Computed values

At the PBEsol level, TaMoCo2 intermetallic (space group Pmmm) (remark: doubtful) shows an average Fermi velocity of 3.696 10⁵ m/s.
According to rev-vdW-DF2, zirconium monosulfide (space group P4/nmm) (remark: doubtful) has an average Fermi velocity of 4.859 10⁵ m/s.
At the vdW-DF2 level, V2MoRh (space group Fm-3m) (remark: doubtful) shows an average Fermi velocity of 2.093 10⁵ m/s.
At the r2SCAN level, TaRhNi2 intermetallic (space group I4/mmm) shows an average Fermi velocity of 2.200 10⁵ m/s.
At the r2SCAN level, Sr2AgCu intermetallic (space group R3m) (remark: doubtful) shows an average Fermi velocity of 4.871 10⁵ m/s, a Drude plasma frequency for light polarized along c of 3.972 eV and a product of resistivity and electron mean free path along the c direction of 21.03 10⁻¹⁶ Ω m².
At the HSE12s level, InAl2 (space group R-3m) (remark: doubtful) shows an average Fermi velocity of 11.46 10⁵ m/s.
At the LDA level, ZrIr2Zn intermetallic (space group P4/mmm) (remark: doubtful) shows an average Fermi velocity of 5.757 10⁵ m/s.
At the BLYP level, Sc2AuIn intermetallic (space group P4/mmm) (0.5 GPa) (remark: doubtful) shows an average Fermi velocity of 3.137 10⁵ m/s.
According to PBEsol, MgYAuGa (space group F-43m) (+2% uniaxial strain along [110], other dimensions held) has an average Fermi velocity of 8.229 10⁵ m/s, an elastic strain energy of 3.235 meV per atom and a uniaxial stress σ (positive in tension) of 2.489 GPa.
According to r2SCAN, MgPt2Ga (space group P4/mmm) (remark: doubtful) has an average Fermi velocity of 10.64 10⁵ m/s.
At the PBEsol level, β-ZrSi (space group Cmcm) (+1% biaxial strain in the (010) plane) (remark: doubtful) shows an average Fermi velocity of 4.569 10⁵ m/s.
According to optB86b-vdW, Hf2ZnN (space group R-3m) (-1.2% biaxial strain in the (0001) plane) (remark: doubtful) has an average Fermi velocity of 4.316 10⁵ m/s.